Calculated properties

We ran r2SCAN on an O atom (neighbours Ga at 1.84 Å (which has 3 O), Ga at 1.84 Å (4 O), Zn at 2.03 Å (4 O); 3.35 Å from the defect) at an O vacancy holding one H (charge 0; as H on metal; the missing O was bonded to 3 Ga; nearest metals Ga at 1.6 Å, Ga at 2.0 Å, Ga at 2.1 Å, Zn at 3.2 Å and Zn at 3.3 Å) in amorphous GaZnO_x (Ga/Zn = 1/1) (remark: a learned potential made the glass; it may ionize in a larger cell; this form is never the stable one in HSE06) and found that its net s spin on the atom (in its PAW sphere) is 0.008 electrons and its net p spin on the atom (in its PAW sphere) is 0.057 electrons.